Computed values

Ti₄CoNi₃Si₄ [Pm], -4.5% uniaxial deformation along [010]
functional: PET-OMat-S (machine-learned potential)
E_strained − E_unstrained: 11.94 meV per atom
longitudinal stress in uniaxial tension (+) or compression (−): -6.049 GPa

HfSi₄C₄Sn [Cm], under biaxial strain of +1.5% in the (001) plane
functional: r²SCAN
E_strained − E_unstrained: 5.633 meV per atom
mean in-plane stress (negative in compression): 4.298 GPa

Ta3B2 [P4/mbm], +0.5% uniaxial strain along [100]
functional: MACE-MPA-0 (machine-learned potential)
E_strained − E_unstrained: 0.446 meV per atom
longitudinal stress in uniaxial tension (+) or compression (−): 2.246 GPa

2H-CuAlO₂ [P6₃/mmc], uniaxially strained by +2.4% along [112̄0], zero transverse strain
functional: r²SCAN
E_strained − E_unstrained: 5.129 meV per atom
longitudinal stress in uniaxial tension (+) or compression (−): 7.104 GPa

MgLa₂SiO₆ [R3̄], under biaxial strain of -2.4% in the (0001) plane
functional: r²SCAN
E_strained − E_unstrained: 16.62 meV per atom
mean in-plane stress (negative in compression): -10.12 GPa

RhCo₇ [P6̄m2], under biaxial strain of +1.2% in the (112̄0) plane
functional: PET-OMat-S (machine-learned potential)
E_strained − E_unstrained: 3.282 meV per atom
mean in-plane stress (negative in compression): 3.864 GPa

ScTaO₄ [Cmmm], +1% uniaxial deformation along [010]
functional: SevenNet-0 (machine-learned potential)
E_strained − E_unstrained: 0.825 meV per atom
longitudinal stress in uniaxial tension (+) or compression (−): 2.121 GPa

Ba₂HfTaO₆ [P4/mmm], (110) biaxial strain, ε∥ = +2%, ε⊥ = 0
functional: MACE-MPA-0 (machine-learned potential)
E_strained − E_unstrained: 12.49 meV per atom
mean in-plane stress (negative in compression): 6.535 GPa

InGaZnO4 [R3m], -1.5% biaxial strain in the (11-20) plane
functional: BLYP
E_strained − E_unstrained: 4.011 meV per atom
mean in-plane stress (negative in compression): -3.295 GPa

AlGa4NP4 [R3m], -1.5% biaxial strain in the (0001) plane
functional: GFN1-xTB (tight binding)
E_strained − E_unstrained: 4.649 meV per atom
mean in-plane stress (negative in compression): -2.503 GPa

ScAg₃As₂O₈ [C2/m], under biaxial strain of +1.6% in the (100) plane
functional: GGA-PBEsol
E_strained − E_unstrained: 2.125 meV per atom
mean in-plane stress (negative in compression): 1.802 GPa

W [Pm3̄n], -2% uniaxial deformation along [111]
functional: GGA-PBEsol
E_strained − E_unstrained: 6.649 meV per atom
longitudinal stress in uniaxial tension (+) or compression (−): -6.101 GPa

Pt2Ni3Al5 [P2/m], -1.2% uniaxial strain along [001]
functional: PET-OMat-S (machine-learned potential)
E_strained − E_unstrained: 0.479 meV per atom
longitudinal stress in uniaxial tension (+) or compression (−): -0.998 GPa

B2 IrAl [Pm3̄m], +1% uniaxial deformation along [110]
functional: r²SCAN
E_strained − E_unstrained: 1.479 meV per atom
longitudinal stress in uniaxial tension (+) or compression (−): 3.449 GPa

Nb₂Co₇ [C2/m], under biaxial strain of -1.6% in the (100) plane
functional: GGA-PBEsol
remark: doubtful
E_strained − E_unstrained: 4.826 meV per atom

C11b MoGe₂, +3% uniaxial deformation along [100]
functional: PET-OMat-S (machine-learned potential)
E_strained − E_unstrained: 9.914 meV per atom
longitudinal stress in uniaxial tension (+) or compression (−): 6.712 GPa

Ce3Ni2B2N3 [I4/mmm], +0.5% biaxial strain in the (001) plane
functional: PET-OMat-S (machine-learned potential)
E_strained − E_unstrained: 0.562 meV per atom
mean in-plane stress (negative in compression): 1.383 GPa

La4Ni6Au2SiGe7 [I-42m], +2% biaxial strain in the (001) plane
functional: r2SCAN+rVV10
remark: doubtful
E_strained − E_unstrained: 6.858 meV per atom

ordered Hg₀.₇₅Zn₀.₂₅Se [Amm2], under biaxial strain of +1.5% in the (100) plane
functional: r²SCAN
E_strained − E_unstrained: 3.108 meV per atom
mean in-plane stress (negative in compression): 1.228 GPa

ordered Cu₂CdGeSe₀.₅S₀.₅Te₃ [Cm], under biaxial strain of +3% in the (001) plane
functional: r²SCAN
E_strained − E_unstrained: 13.72 meV per atom
mean in-plane stress (negative in compression): 2.736 GPa

CoCu₃Al₆ [P3m1], -1% uniaxial deformation along [11̄00]
functional: MACE-MPA-0 (machine-learned potential)
E_strained − E_unstrained: 0.775 meV per atom
longitudinal stress in uniaxial tension (+) or compression (−): -1.742 GPa

Al₂NP [R3m], under biaxial strain of +1.6% in the (101̄0) plane
functional: PBEsol+D3
E_strained − E_unstrained: 5.623 meV per atom
mean in-plane stress (negative in compression): 3.764 GPa

ordered Cd₀.₂Zn₀.₈O [Immm], uniaxially strained by +4.5% along [010], zero transverse strain
functional: GGA-PBEsol
E_strained − E_unstrained: 12.43 meV per atom
longitudinal stress in uniaxial tension (+) or compression (−): 8.044 GPa

Lu₆TaO₁₂ [R3̄], under biaxial strain of -2% in the (0001) plane
functional: PET-OMat-S (machine-learned potential)
E_strained − E_unstrained: 10.79 meV per atom
mean in-plane stress (negative in compression): -6.995 GPa

V₂Se₃ [C2/m], -0.8% uniaxial deformation along [010]
functional: r2SCAN+D3(BJ)
E_strained − E_unstrained: 0.715 meV per atom
longitudinal stress in uniaxial tension (+) or compression (−): -1.446 GPa

Sr2CaSe3 [Cmcm], +1.12% shear strain between [001] and [010]
functional: SevenNet-0+D3(BJ) (machine-learned potential)
E_strained − E_unstrained: 0.265 meV per atom
shear stress: 0.263 GPa

Ag2ZnSiS4 [Pc], +1.5% uniaxial strain along [010]
functional: PET-OMAD-S (machine-learned potential)
E_strained − E_unstrained: 0.820 meV per atom
longitudinal stress in uniaxial tension (+) or compression (−): 0.863 GPa

Ge₂Si₇C [Imm2], [010], [100] shear strain component = +1.5%
functional: vdW-DF2
E_strained − E_unstrained: 0.716 meV per atom
shear stress: 0.770 GPa

Ga₄Al₃P₃Sb₄ [R3m], under biaxial strain of +1.6% in the (0001) plane
functional: SevenNet-0 (machine-learned potential)
E_strained − E_unstrained: 3.352 meV per atom
mean in-plane stress (negative in compression): 1.287 GPa

CoAu₅ [P4/mmm], (001) biaxial strain, ε∥ = +1.5%, ε⊥ = 0
functional: EAM (force field)
E_strained − E_unstrained: 7.700 meV per atom
mean in-plane stress (negative in compression): 4.937 GPa

WS₂, atomically thin sheet, under an in-plane biaxial strain of -1%
functional: WC
E_strained − E_unstrained: 3.330 meV per atom
mean in-plane stress (σxx + σyy)/2 (negative in compression): -1.896 N/m

cubic KTaO₃, [110], [001] shear strain component = +0.75%
functional: PET-OMAD-S (machine-learned potential)
E_strained − E_unstrained: 0.206 meV per atom
shear stress: 0.693 GPa